First-principles data

compound & space group & case & theory & remark & vacuum work function [eV] \\
\hline
TaCr$_2$MnO$_8$ & - & (010)-oriented slab, thickness: approx. 10 Å, indexing: ordered cell, substitution: Se for outermost O & DFT-HSE06 & - & 5.9 \\
Ga$_2$Au$_2$ScY & - & (11$\bar{2}$0)-oriented slab, ≈9 Å thick, Au → Ag substitution at the outermost Au sites & DFT-HSE06 & - & 4.1 \\
Ir$_4$Ti$_4$Zr$_5$ & I4/m & (110) surface plane, slab thickness = 22.4 Å & DFT-PBEsol & - & 3.5 \\
ordered Ga$_{0.75}$Al$_{0.25}$As$_{0.5}$Sb$_{0.5}$ & Cm & (010) surface plane, slab thickness = 6.3 Å & DFT-PBEsol & doubtful & 4.9 \\
Ta2RuPt & C2/m & (001) surface, 9.7 Å film & BEEF-vdW & - & 4.5 \\
Pd$_2$Ca$_2$Ge & C2/c & (010) surface plane, slab thickness = 11.2 Å & r2SCAN+SOC & - & 3.4 \\
YMg$_2$As$_2$ & P$\bar{3}$m1 & (0001) surface plane, slab thickness = 13.7 Å & HSEsol & - & 2.1 \\
Co$_2$RhSc$_3$ & P4/mmm & (101) surface plane, slab thickness = 11.8 Å & vdW-DF & - & 2.9 \\